With r2SCAN+rVV10, we obtain for the etch step (*O)3Si(NH2) + HF(g) + H2O(g) → (*O)3SiF + H2O(g) + NH3(g) (HF replacing NH2, with H2O as the proton's relay) on α-cristobalite SiO2(101) with 4.9 NH2 per nm² (1.63 nm² cell) (remark: not checked against measurements; the surface is metastable, as it has a lower form) a co-adsorption energy of both molecules before reaction (negative if bound) of -1.37 eV, a reaction energy (from the separated reactants to the separated products) of -0.72 eV, a reaction energy (from the separated reactants to the separated products, at the best site found) of -0.85 eV, a reaction energy (from the separated reactants to the adsorbed products, before desorption) of -1.62 eV and a desorption energy of both gaseous products of 0.90 eV.